| Compound | Space group | Method | Absorption cross section per unit volume of a small sphere in water from 400 to 700 nm [μm²/μm³] | Absorption cross section per unit volume of a small sphere in water from 700 to 1350 nm [μm²/μm³] |
|---|---|---|---|---|
| ScPd6In8 | R-3, No. 148 | DFT (r2SCAN) | 14 | 6.4 |
| HfZrGeC | P-6m2 | DFT (r2SCAN) | 14 | 6.6 |